{"formula": "ZrHf4SSe9", "sg": "P3m1", "case": "neutral Zr_Hf (site 3 of 4), 45-atom cell, from the pure elements", "xc": "SCAN+rVV10", "remark": "doubtful: it includes the strain energy of another functional's geometry", "formation energy [eV]": -0.16}
{"formula": "Ta3Ni2", "sg": "I4/mmm", "case": "neutral Ta vacancy (13-fold site), 25-atom cell, Ta-rich", "xc": "MS1", "remark": "doubtful: it includes the strain energy of another functional's geometry", "formation energy [eV]": 3.66}
{"formula": "SrRuIrGa2", "sg": "I-4m2", "case": "neutral Ga-on-Ru antisite, 25-atom cell, from the pure elements", "xc": "r²SCAN", "formation energy [eV]": -0.65}
{"formula": "Sc4GeC2Bi", "sg": "P-6m2", "case": "neutral C vacancy, 32-atom cell, from the pure elements", "xc": "GGA-PBEsol", "formation energy [eV]": 1.71}